* ZnRu7Si8 (Cmmm), middle pair: r2SCAN shortest Zn–Zn distance 4.133 Å
* ordered CuGa₂PSe₀.₅S₁.₅ (C2): PET-OMAD-S (machine-learned potential) Voigt–Reuss–Hill shear modulus 35.86 GPa, isotropic Young's modulus in the Voigt–Reuss–Hill (VRH) scheme 93.42 GPa, largest normal-mode wavenumber at the simulation cell's Brillouin-zone center 368.6 cm⁻¹, enthalpy of mixing ΔH_mix from the I4̄m2 end members CuGa₂PSe₂ and CuGa₂PS₂ 0.528 meV/atom, ν_H 0.303, speed of sound (longitudinal, polycrystalline) 5.253 km s⁻¹
* β-cristobalite SiO₂ (I4̄2d): BLYP calculated width of the largest electronic gap close to E_F 5.860 eV, calculated E_gap (HOMO-LUMO) 5.860 eV; vs experimental value: SiO2 (amorphous): band gap 9.1 eV
* LaInOSe₂ (Aem2), La-site Y, 1 of 8 replaced: PBEsol calculated width of the largest electronic gap close to E_F 0.825 eV, calculated E_gap (HOMO-LUMO) 0.825 eV
* ordered Li₃As₀.₅P₀.₅ (Amm2): PBEsol unit-cell edge length a 7.618 Å, lattice parameter b 4.268 Å, c lattice constant 7.387 Å, mass per unit volume 2.040 g/cm3, average nearest-neighbor distance ⟨d_NN⟩ 2.480 Å, mean bond length at the P site for 11-fold coordination 2.634 Å
* Zr₂PdGa intermetallic (P4/mmm): LDA (remark: doubtful: it includes the strain energy of another functional's geometry) heat of formation -0.62 eV per atom
* Fe₄Co₃PtNi₂ intermetallic (P4mm), (110) facet, 8.0 Å slab: WC calculated VBM–CBM gap 0.00 eV
* ordered In₀.₅Al₀.₅Se(010) (Cc), 8.7 Å slab: PBEsol γ_surf 0.17 J/m2
* hafnium vanadium tin sulfide HfV₂SnS₈ (Pm), 2D sheet, 2 layers thick: rVV10 work function φ 6.11 eV
* Ca₂AsH(100) (P4/nmm), 4.4 Å slab: HSE06 ionisation energy 3.99 eV
* nickel palladium silicide NiPdSi₂ (P4mm): r2SCAN mean atomic volume 12.8 Å³ per atom
* barium titanium ruthenium oxide Ba₂TiRuO₆ (P4/mmm), neutral O vacancy (next to 1 Ru and 1 Ti), 40-atom supercell, elemental reference states: r2SCAN energy of formation 3.98 eV